Task: estimate the r²SCAN result for polar orthorhombic (Pca21) Hf0.5Zr0.5O2 with Tm on 18.8% of the cation sites and compensating vacancies on 4.69% of the O sites (stress-free, one quasi-random Hf13Zr13Tm6O61 cell) (remark: not checked against measurements; the polar phase is strongly distorted).
Answer: orientationally averaged ε_∞ 4.65

Task: estimate the GGA-PBEsol result for polar orthorhombic (Pca21) ZrO2 with Al on 12.5% of the cation sites, Ti on 6.25% of the cation sites and compensating vacancies on 3.12% of the O sites (stress-free, one quasi-random Zr26Al4Ti2O62 cell) (remark: not checked against measurements).
Answer: orientationally averaged ε_∞ 5.29